Calculated properties

Formula, Space group, Case, Method, Remark, Result
ZnInGaO4, R3m, "Ir on In's site, ordered model, neutral, 1e20 defects/cm³, averaged over directions", HSE06 (partly with r²SCAN force constants) + T-matrix and Boltzmann transport, "the same calculation in r2SCAN missed its lab check; the real, disordered material conducts heat much less well", lattice thermal conductivity at room temperature with defect scattering from the mass difference only 22.3 W/mK; lattice thermal conductivity at room temperature with defect scattering from force-constant changes only 23.5 W/mK
ZB GaAs, -, "vacant gallium site next to sulfur incorporated on the arsenic sublattice, energetically preferred configuration in each charge state", hybrid DFT (HSE06), the spin is unsure, "ΔEf (q = 0) at a hydrostatic volume change ΔV/V0 = -1.5% -106 meV; ΔEf (q = 0) at a hydrostatic volume change ΔV/V0 = +1.5% 85 meV; change in defect formation energy at -2% biaxial strain in the (001) plane, most favorable orientation, charge state 0 -227 meV; change in defect formation energy at +2% biaxial strain in the (001) plane, most favorable orientation, charge state 0 67 meV; E_form(ε = -1%) − E_form(ε = 0), uniaxial σ ∥ [110], q = 0, lowest-energy orientation -79 meV; E_form(ε = +1%) − E_form(ε = 0), uniaxial σ ∥ [110], q = 0, lowest-energy orientation -2 meV"
clean rutile SnO2(110), -, "ordered monolayer of the phosphonic acid C2H7O3P (R-PO(OH)2 → RPO3H* + H*, R = ethyl, H* on a surface anion)", BEEF-vdW on rev-vdW-DF2 geometries, "not checked against measurements; sensitive to the slab's thickness; a small difference, which magnifies errors; at one density or more, a proton has passed between the heads, so the equation gives their average form; at one density or more, protons moved, so the layer isn't quite the equation's product", ΔE_rxn per additional molecule for a coverage change from 2.33 to 3.11 nm⁻² (exothermic if negative) -1.6 eV
amorphous InZnO_x (In/Zn = 1/5), -, "Zn atom (bonded to 4 O at 1.93 to 2.01 Å), quenched sample no. 3, free of defects", HSE06 on r²SCAN geometries, such values missed their lab check; a learned potential made the glass, zinc-67 quadrupolar coupling C_Q 20.9 MHz
Al3Os2, "I4/mmm, tetragonal", "isolated 1.88 nm thick (101) slab, 31 atomic planes, both surfaces truncated at the Al plane 0.59 Å above the next Al plane, current in the [1-1-1] direction at 300 K", PBEsol on rescaled r²SCAN geometries, not checked against measurements; functionals differ widely on its moments, ballistic conductance per unit width at E − EF = -0.2 eV 6.22 G₀/nm; ballistic conductance per unit width at E − EF = -0.1 eV 6.36 G₀/nm; ballistic conductance per unit width at E − EF = +0.1 eV 4.93 G₀/nm; ballistic conductance per unit width at E − EF = +0.2 eV 4.46 G₀/nm
the aqueous cleavage of the In-P bond of In(OH)2(H2O)-PH2 (a cluster model of InP) by HBr, -, "3 further explicit waters, etchant at 1 mol/L, its parts already together, a path on which the metal first binds the new group", DLPNO-CCSD(T)/CBS//B3LYP-D4 plus ωB97M-V/SMD solvation, "this method missed its lab check; the change with temperature is unreliable; the metal has fewer neighbors than in many solids, so may react far more easily than its film; the metal may hold too few waters; ωB97M-V's barriers on metals are below measured ones", log10 of the pseudo-first-order Eyring rate constant per bond in s⁻¹ at 80 °C and 1 mol/L preassociated etchant -1.2
BaF2(111), -, "reaction Ba* + 2 F* + 2 SiI4(g) → Ba vacancy + BaI2(g) + 2 SiFI3(g) at a top Ba atom (originally bonded to 7 F), surface area of 1.48 nm² per cell", RPBE//r²SCAN+rVV10, r2SCAN+rVV10 missed its lab check on which materials etch, overall reaction energy per atom removed 2.83 eV
reaction IrCp(CO)2* + O* → IrCp(CO)* + CO2* on Ir(100), -, -, r²SCAN+rVV10//rev-vdW-DF2, "the same calculation in rev-vdW-DF2 missed its lab check; an adsorbate's ring lies on the surface, and has nearly left its metal; the saddle is only one stage's, and another may be higher; DFT didn't follow the whole path", reaction barrier referenced to the separately adsorbed reactants 1.91 eV
amorphous oxide with a metal composition of In:Ga:Zn = 1:4:1, -, "O atom (bonded to 1 In and 2 Ga; 3.98 Å from the defect) at an O vacancy holding one H (charge +1; as H on metal; the missing O was bonded to 1 In, 1 Ga and 1 Zn; nearest metals Ga at 1.9 Å, In at 2.1 Å, Zn at 2.2 Å, Ga at 3.5 Å and Zn at 3.6 Å)", LAK on r²SCAN geometries, such values missed their lab check; a learned potential made the glass, nuclear quadrupole coupling constant C_Q of ¹⁷O 4.12 MHz
NH3-assisted oxidation by H2O2 in water of the Si-Ge bond in a SiH(OH)2-GeH3 cluster representing SiGe, -, "multi-step oxidation pathway, 3 extra explicit waters, 1 mol L⁻¹ pre-associated etchant", LC-ωPBE-D3(BJ)/SMD//B3LYP-D4, this method missed its lab check, "ΔGRC relative to isolated reactants (T = 25 °C) 21.2 kJ mol⁻¹; ΔG‡(TS1) vs. separated reactants (Si–O formation + H transfer, 25 °C) 43.9 kJ mol⁻¹; G_rel of the intermediate (adduct, 25 °C, separated reactants as reference) 34.5 kJ mol⁻¹; Gibbs energy of the second transition state relative to the separated reactants, Ge-O forms, Si-Ge breaks, O-O breaks and 2 H transfers, 25 °C 75.0 kJ mol⁻¹; relative Gibbs energy of the post-reaction complex (25 °C, separated reactants as zero) -439.4 kJ mol⁻¹"
pristine (111) facet of Pt, -, "ordered monolayer of the thiol C12H23F3S (R-SH → RS* + ½ H2, R = 12,12,12-trifluorododecyl), 1-molecule cell, 3.75 molecules/nm²", rev-vdW-DF2, -, number of gauche dihedrals in the tail chains 0 per cell; average number of bonds anchoring the adsorbate to the surface 3 per molecule; average S–Pt bond length (molecule–surface) 2.51 Å
Bi_3 on clean ZrN(100), -, "lowest-energy geometry found, no chemical reaction with the support", RPBE, the same calculation in r2SCAN+rVV10 missed its lab check, "energy released per atom when isolated adatoms aggregate into the cluster (positive if exothermic) 0.16 eV; single-atom removal energy, referenced to an isolated adatom on the surface 0.50 eV; E_bind per atom, free-atom reference (positive = stable) 2.34 eV"
rhombohedral LaAlO3, R-3c, "Ca on La's site next to a vacancy of O, charge +1, atom: O with 2 Al at 1.85 to 1.95 Å, 3 La at 2.63 to 2.82 Å and 1 Ca at 2.65 Å, 2.5 Å from the defect", HSE06 ΔSCF on r²SCAN geometries, such values missed their lab check, ΔBE(O 1s) vs. defect-free bulk 0.23 eV
aluminum on Si sites in the tetragonal MoSi2(110) / Ta-terminated WC-type TaN(0001) coincidence interface, -, "substitutional solute on the Si sublattice at 1.0 Å from the interfacial plane, 0.71 nm² per solute, 4:9 supercell matching, rotation 0.1°, in-plane strain in TaN of 2.8% and 2.5%", DFT (r2SCAN), "not checked against measurements; an idealized interface, with no sites tried inside the TaN", ΔE_seg from a substitutional site in bulk MoSi2 (negative = attractive) -0.26 eV
amorphous In-Ga oxide (In:Ga = 2:1), -, "O atom (bonded to 4 In; 3.04 Å from the defect) at an O vacancy with one H 4.1 Å away (charge -1; as H on metal; the missing O was bonded to 1 In and 2 Ga; the metals nearest to the vacant site are In at 1.6 Å, In at 1.6 Å, In at 2.9 Å, In at 3.2 Å and Ga at 3.5 Å)", HSE06 on r²SCAN geometries, "such values missed their lab check; a learned potential made the glass; metals trap two of the electrons, and in HSE06 such forms are almost never as stable as charge +1", nuclear quadrupole coupling constant C_Q of ¹⁷O 3.16 MHz
ferroelectric orthorhombic HfO2, -, iron in an interstitial position, DD-RSH-CAM, a lower state may be missing; less sure for a partly filled d or f shell; an unsure finite-size correction; the carriers may be the host's own; a charge may not be stable; this method missed its lab check, (6+/3+) thermodynamic transition level above the valence band edge 0.47 eV; (6+/3+) thermodynamic transition level below the conduction band edge 6.66 eV
dimerized Ge(100)-(2×1) slab with one Ge–SH and one Ge–H bond per dimer (all Ge–SH on the same side of the row), -, "band of the Ge-S stretch of S bonded to Ge and Hf (mixed with the Hf-S stretch of S bonded to Ge and Hf; one mode per cell) at the reacting site after the step S-H* + HfCl4 → S-HfCl3* + HCl, in-plane cell area of 1.3 nm²", DFT-PBEsol, the product may have lower forms, bond length averaged over the stretching bonds 2.244 Å
amorphous InZnO_x (In/Zn = 2/1), -, "O atom (bonded to 3 In and 1 Zn at 2.07 to 2.21 Å), quenched sample no. 6, free of defects", HSE06 on r²SCAN geometries, such values missed their lab check; a learned potential made the glass, nuclear quadrupole coupling constant C_Q of ¹⁷O -2.77 MHz
aqueous-phase oxidation of GeF3-SiH3 (a cluster representing SiGe) at the Ge-Si bond by the HO2⁻ ion, -, "3 extra explicit H2O, [etchant] = 1 M, multistep oxidation, not the lowest path found", LC-ωPBE-D3(BJ)/SMD//B3LYP-D4, "this method missed its lab check; rough, as a constrained structure stands in for a saddle; ωB97M-V's barriers for Ge and SiGe are far above those from measured etch rates", "ΔG‡(25 °C, largest rise from reactants or any earlier minimum) 141.5 kJ mol⁻¹"
hydroxyl-terminated α-Al2O3(0001) (15.3 μ-OH/nm²), -, "band of the bend of OH bonded to two Al (the highest in wavenumber of 3 such; one mode per cell) at the reacting site before the step O-SiMe3* + Al2Me6 → O-Al2Me5* + SiMe4 (earlier: SiMe3(NMe2) binds at O-H and loses NMe2 as HNMe2), in-plane cell area of 1.4 nm²", r²SCAN+rVV10, not checked against measurements, "integrated IR absorption intensity per cell, polarised along the surface normal 66 km/mol"
gaseous CHFBr, -, name: bromofluoromethyl radical, G0W0@ωB97X-D3(BJ)//ωB97X-D3(BJ), not checked against measurements, "electron binding energy of occupied level 1, numbered downward from the highest with degenerate levels taken together 9.2 eV; electron binding energy of occupied level 2, numbered downward from the highest with degenerate levels taken together 11.6 eV; electron binding energy of occupied level 3, numbered downward from the highest with degenerate levels taken together 12.4 eV; electron binding energy of occupied level 4, numbered downward from the highest with degenerate levels taken together 13.7 eV; electron binding energy of occupied level 5, numbered downward from the highest with degenerate levels taken together 14.0 eV; electron binding energy of occupied level 6, numbered downward from the highest with degenerate levels taken together 16.5 eV"
breaking of the silicon–silicon bond in SiH3-SiH3 (a molecular model of silicon) by the NH2O⁻ ion in water, -, "explicit solvation by 3 further H2O, 1 mol dm⁻³ etchant, by an associative mechanism", r²SCAN-D4/SMD//B3LYP-D4, this method missed its lab check; the change with temperature is unreliable, log10 of the Eyring rate constant per bond (s⁻¹) at 80 °C and 1 M etchant 4.2
"(Al, W):Hf0.5Zr0.5O2, antipolar orthorhombic Pbca, Al/(all cations) = 6.25%, W/(all cations) = 3.12%", -, "no applied stress, one SQS realization with cell contents Zr15Hf14Al2WO64", HSE06 on r²SCAN+rVV10 geometries, not checked against measurements, total energy relative to the ferroelectric orthorhombic phase (Pca21) 10.6 meV per formula unit
6-atom magnesium cluster on the bare (110) surface of rutile TiO2, -, "lowest-energy geometry found, no chemical reaction with the support", rev-vdW-DF2, "the same calculation in r2SCAN+rVV10 missed its lab check; a larger cell may hold a lower, longer shape; rests on an intact structure that is metastable against reacting with the surface; depends on the slab's thickness", "energy released per atom when isolated adatoms aggregate into the cluster (positive if exothermic) -0.38 eV; E_form per atom (vs. bulk metal) -0.42 eV; E_bind per atom, free-atom reference (positive = stable) 1.80 eV; dissociation energy into adsorbed 4-atom and 2-atom clusters -1.51 eV; dissociation energy into adsorbed 3-atom and 3-atom clusters -1.51 eV"
wurtzite BeO, "P63mc, hexagonal", "hydrogen in an interstitial position, overall spin moment 0 μB when the defect charge is +1, 1 μB when it is 0, metastable arrangement when it is +1", DFT (r2SCAN), one charge is never the lowest (negative U); one vibration describes it poorly; from an extrapolated curve; such values missed their lab check, "HR factor, q = 0, starting at the q = +1 geometry 38"
amorphous oxide with a metal composition of In:Ga:Zn = 1:1:2, -, "O atom (bonded to 1 In, 1 Ga and 1 Zn; 3.71 Å from the defect) at an O vacancy holding one H (charge +1; as H on metal; the missing O was bonded to 2 Ga and 1 Zn; nearest metals Ga at 1.8 Å, Zn at 2.2 Å, Ga at 2.9 Å, Zn at 3.1 Å and Zn at 3.2 Å)", DFT (r2SCAN), such values missed their lab check; a learned potential made the glass; includes a lasting rearrangement of the glass, nuclear quadrupole coupling constant C_Q of ¹⁷O 3.92 MHz; EFG asymmetry parameter η 0.80
zinc blende AlAs, -, "zinc–vacancy pair moving on the aluminum sublattice, path: the lowest for long-range travel, charge -4", DFT-PBEsol, the pair may not be bound; a rival form or path lies close; not checked against measurements, "lowest principal component of the activation elastic dipole tensor, transition state minus the orientation average of the ground state (positive if the crystal expands) -2.4 eV; ΔP2 (ΔP1 ≤ ΔP2 ≤ ΔP3), principal values of the saddle-point elastic dipole minus the orientation-averaged ground-state dipole, positive = expansive -0.4 eV; largest eigenvalue of ΔPij = Pij(saddle) − ⟨Pij(ground state)⟩ averaged over orientations (positive for lattice expansion) 3.5 eV"
decomposition of surface-bound CH3CHCH2 to surface-bound CH3CHCH and hydrogen adatom on Rh(100), -, -, harmonic transition-state theory on RPBE//rev-vdW-DF2, -, "log10 of the forward rate coefficient in s⁻¹ at 200 °C 9.5; log10 of the forward rate coefficient in s⁻¹ at 300 °C 10.1; log10 of the forward rate coefficient in s⁻¹ at 400 °C 10.5; log10 of the site-normalized backward rate constant in s⁻¹ at unit coverages, 300 °C 8.6; log10 of the fraction of gas-phase collisions with the surface that lead to reaction at 300 °C -3.5"
Ti2CN, "I41/amd, tetragonal", "potassium diffusing by the vacancy mechanism, ordered-alloy cell, substitutional defect at Ti as a complex with a Ti monovacancy", DFT (r2SCAN), this method missed its lab check, activation energy for diffusion with a frozen-in vacancy concentration 4.14 eV
Si(001)-2×1 with adsorbed H on all spectator sites, -, "band of the symmetric Si-B stretch of BH2 bonded to two Si (one mode per cell) at the reacting site after the step B2H6(g) → BH3* + BH3(g) (at the two atoms of one dimer (bare Si and bare Si)), in-plane cell area of 2.4 nm²", DFT-PBEsol, not checked against measurements; the product may have lower forms, "integrated IR absorption intensity per cell, polarised along the surface normal 0.9 km/mol"
bare TiN(100), -, "ordered monolayer of the thiol C12H23F3S (R-SH → RS* + ½ H2, R = 12,12,12-trifluorododecyl), 4.48 molecules per nm², 2 per cell", rev-vdW-DF2, this kind of calculation missed its lab check; such changes were mostly too negative, ΔWF upon coating 2.75 eV
c-In2O3, -, "silver incorporated on the indium sublattice, In site with 6 O ligands, mean bond length 2.18 Å, net spin moment 0 μB when the charge is +2 and 1 μB when it is +1", r²SCAN + one-dimensional multiphonon theory with HSE06 coupling, "the carrier changes its orbital on the way; from an extrapolated curve; other routes probably dominate; depends on where the coupling is taken; such values missed their lab check badly, and real capture can be far faster", "direct multiphonon electron capture cross-section at room temperature, charge state +2 8.7e-17 cm²"